{"compound": "monoclinic hafnium oxide", "space_group": "P21/c", "system": "Au in an interstitial position, dopant-favourable growth limit, μ_Au − μ_Au(elemental) = 0 eV", "method": "r²SCAN with HSE06 band edges", "remark": "a lower state may be missing; an unsure finite-size correction; not checked against measurements", "formation energy with Fermi level at valence band top (charge +3) [eV]": -1.14}
{"compound": "the gas-phase reaction SiH4 + HF → SiH3F + H2", "method": "ωB97M(2)//PBE0-D3(BJ)", "remark": "not checked against measurements; the barrier from the reactants' complex may be much higher", "activation enthalpy at 298 K (one step, from separated reactants) [kJ/mol]": 135.6}